First-principles data

When arsenic on the gallium site next to a beryllium atom occupying a gallium lattice site in zinc blende gallium monoarsenide (F4̄3m) (charge +1, atom: Be with 4 As at 2.27 to 2.34 Å, part of the defect) is calculated with HSE06 ΔSCF on r²SCAN geometries (remark: such values missed their lab check, which had only other elements; one k-point can split like atoms by about 0.3 eV), the core-level Be 1s binding-energy shift (relative to Be on Ga's site at charge -1) is 0.54 eV.

We ran PBEsol ΔSCF on r²SCAN geometries on a beryllium atom occupying an aluminum lattice site next to a hafnium atom occupying an aluminum lattice site in w-aluminium nitride (charge 0, atom: Be with 4 N at 1.79 to 1.91 Å, part of the defect) (remark: such values missed their lab check, which had only other elements) and found that its core-level Be 1s binding-energy shift (relative to Be on Al's site at charge -1) is 0.61 eV.